Measurements on ZrS2 (P-3m1) find a density of 3.82 g/cm³ (pycnometry) and a = 3.661 Å (CdI2 type). ZrS₂ [P3̄m1, trigonal] was studied in PBE+D3(BJ), where its crystallographic density D_x equals 3.969 g cm⁻³, its average nearest-neighbor distance equals 2.554 Å, its lattice parameter along the a axis equals 3.629 Å, its cell parameter along the c axis equals 5.700 Å and its mean Zr-site bond distance (CN = 6) equals 2.554 Å.